Calculated properties

* suspended 6-cation-layer-thick TiO₂ membrane cut parallel to the (101) plane of anatase (I41/amd), p(2×1), clean surfaces, 1 Be on Ti sites plus 1 O vacancy per 39 Å², dopants one cation layer below the surface: PBEsol on r2SCAN+rVV10 geometries (remark: the same calculation in r2SCAN+rVV10 missed its lab check) segregation energy from the film's middle (negative if favorable) -0.170 eV per Be